Computed values

- orthorhombic BaMg5Ga2 (Immm, No. 71), neutral Mg monovacancy (9-fold site), 32-atom cell, from the pure elements: vdW-DF-cx (remark: doubtful: it includes the strain energy of another functional's geometry) defect formation energy 1.4 eV